First-principles data

Q: What does LAK ΔSCF on r2SCAN geometries give for a Zn atom (with a share of the trapped electrons; neighbours O at 1.92, 2.09 and 2.09 Å; nearest metal Zn at 2.32 Å; 2.51 Å from the defect) at interstitial H (charge -1; as a hydroxyl; nearest metals Zn at 2.4 Å, Zn at 2.4 Å, Zn at 2.5 Å, Zn at 2.5 Å and Ga at 2.6 Å) in a-InGaZnO4 at a low density of 4.75 g/cm³ (remark: not checked against measurements; a learned potential made the glass; it may ionize in a larger cell; metals trap two of the electrons, and in HSE06 such forms are almost never as stable as charge +1; without the cell's charged background, about 0.2 eV higher per unit of positive charge)?
A: The Zn 2p core-level binding energy shift relative to the Zn average in the defect-free film is -0.44 eV.